DFT results

One Ar atom in glassy Al2O3 was studied in PBE0-D3(BJ) on r2SCAN+rVV10 geometries (remark: not checked against measurements; a learned potential made the glass; in some cells the gas only turns or shifts at the saddle, or a lower path may be missing, or counted from a lower form of the glass), where its energy barrier for diffusion along the easiest path through the glass (highest point minus lowest-energy site, median of 5 supercells) equals 3.79 eV. One N2 molecule in glassy Al2SiO5 (one amorphous cell, at its Al3Si3O6 ring bottleneck, nearest atom 1.95 Å from the center in the gas-free matrix, minimum penetrant–matrix distance N–O 2.25 Å) was studied in PBE0-D3(BJ) on r2SCAN+rVV10 geometries (remark: not checked against measurements; a learned potential made the glass; bonds of the glass change; counted from a lower form of the glass; the top is approximate, as no saddle converged), where its diffusion energy barrier ΔE_diff (top of the easiest pathway through the glass, with the lowest-energy site as zero) equals 2.29 eV. One CO molecule in glassy Si4O5N2 (one amorphous cell, at its Si6N1O5 ring bottleneck, nearest atom 1.98 Å from the center in the gas-free matrix, minimum penetrant–matrix distance C–O 2.39 Å) was studied in PBE0-D3(BJ) on r2SCAN+rVV10 geometries (remark: not checked against measurements; a learned potential made the glass; for the intact gas, which may also react with the glass; a lower site may be missing), where its diffusion energy barrier ΔE_diff (top of the easiest pathway through the glass, with the lowest-energy site as zero) equals 1.94 eV. One Ne atom in amorphous HfO2 was studied in rev-vdW-DF2 on r2SCAN+rVV10 geometries (remark: not checked against measurements; a learned potential made the glass; in some cells the gas only turns or shifts at the saddle, or a lower path may be missing, or a structure isn't fully relaxed), where its energy barrier for diffusion along the easiest path through the glass (highest point minus lowest-energy site, median of 5 supercells) equals 2.20 eV. Within r2SCAN+rVV10, one Ne atom in threefold-coordinated (sp²) amorphous BN (remark: not checked against measurements; the glass is a bond-switching model; in some cells counted from a lower form of the glass) is found to have an energy barrier for diffusion along the easiest path through the glass (highest point minus lowest-energy site, median of 5 supercells) of 1.75 eV and a diffusion barrier including zero-point energy, from the lowest-energy site to the top of the easiest path through the glass (median over 5 cells) of 1.77 eV. Within PBE0-D3(BJ) on r2SCAN+rVV10 geometries, one Ne atom in amorphous hydrogenated silicon carbonitride (a-SiCN:H) containing 21 at.% hydrogen (Si46N32C26H28 model) (at the bottleneck window of one cell, a ring made up of 6 Si, 3 C and 3 N, centered 0.69 Å from the nearest atom of the guest-free glass, shortest contact r(Ne···H) = 2.15 Å) (remark: not checked against measurements; the glass is a bond-switching model; bonds of the glass change; counted from a lower form of the glass) is found to have a diffusion energy barrier ΔE_diff (top of the easiest pathway through the glass, with the lowest-energy site as zero) of 1.81 eV. Within r2SCAN on r2SCAN+rVV10 geometries, one Ar atom in glassy AlN (bottleneck in one glass cell, ring composition 6 Al + 6 N, center-to-nearest-atom distance 1.91 Å in the unperturbed host, shortest contact r(Ar···Al) = 2.25 Å) (remark: not checked against measurements; a learned potential made the glass; bonds of the glass change; a lower path may be missing; counted from a lower form of the glass) is found to have a diffusion energy barrier ΔE_diff (top of the easiest pathway through the glass, with the lowest-energy site as zero) of 4.35 eV. One CO molecule in amorphous SiBCN with 8% H (modelled as Si28B24N54C8H10) (at one cell's bottleneck, in a ring of 8 Si, 3 B and 11 N atoms, centred 2 Å from the nearest atom of the undisturbed glass, closest contact O to H 2.20 Å) was studied in r2SCAN+rVV10 (remark: not checked against measurements; the glass is a bond-switching model; for the intact gas, which may also react with the glass; counted from a lower form of the glass), where its diffusion energy barrier ΔE_diff (top of the easiest pathway through the glass, with the lowest-energy site as zero) equals 1.66 eV. Within PBE0-D3(BJ) on r2SCAN+rVV10 geometries, one NH3 molecule in hydrogenated a-Si containing 10 atomic percent hydrogen (represented by H12Si108) (remark: not checked against measurements; a learned potential made the glass; for the intact gas, which may also react with the glass; in some cells the gas only turns or shifts at the saddle, or the barrier is only a lower bound for its path, or a lower path may be missing, or the top is approximate, as no saddle converged, or what the saddle joins is unconfirmed, or another electronic state may be lower, or counted from a lower form of the glass) is found to have an energy barrier for diffusion along the easiest path through the glass (highest point minus lowest-energy site, median of 5 supercells) of 4.00 eV.